Computed values

compound & space group & case & functional & remark & result & measured \\
\hline
monoclinic CO4Si & P2_1 & Ga dopant on a C site, site fraction 1/4 & PBEsol+D3 & doubtful: it includes the strain energy of another functional's geometry & energy of substitution -0.5 eV & - \\
rhombohedral AlGa3InP5 & R3m & - & DFT-PBEsol & - & direction-averaged hole mass mh (harmonic mean) 0.279 m_e; shear modulus (VRH average) 45.48 GPa; Young's modulus (Voigt–Reuss–Hill average) 114.8 GPa; c11 148.5 GPa; c12 49.08 GPa & - \\
rock-salt MgSe & Fm-3m & (001) surface, 8.2 Å film & DFT (LDA) & - & E_vac − E_CBM 3.8 eV & - \\
β-BFe & - & (001) surface, 8.0 Å thick film & optB86b-vdW & - & density of states within about 0.2 eV of the Fermi energy 0.687 states/eV per atom; spin polarisation near the Fermi level -37.25 %; maximum spin magnetic moment on a single atom 1.956 μ_B & - \\
HfTiGe2Si2 & F222 & - & DFT-PBEsol & - & cell length a 4.997 Å; unit-cell edge length b 8.537 Å; unit-cell parameter c 8.799 Å; volumetric mass density 7.570 g/cm3; mean NN distance 2.617 Å; average distance from Hf to its 10 nearest neighbors 2.777 Å & - \\
orthorhombic B2FeNi & Pmc2_1 & (010) surface, 3.9 Å thick film & DFT-PBE & doubtful: it includes the strain energy of another functional's geometry & surface formation energy 2.6 J/m^2 & - \\
HT-CoLiO2 & - & (11-20) surface, 4.3 Å thick film & DFT-PBE & - & E_vac − EF 4.4 eV & CoLiO2 (R-3m): work function 4.36 eV (p-type) \\
trigonal Cu2InO4Sc & P-3m1 & (11-20) surface, 8.1 Å thick film & WC & doubtful: it includes the strain energy of another functional's geometry & surface formation energy 1.1 J/m^2 & - \\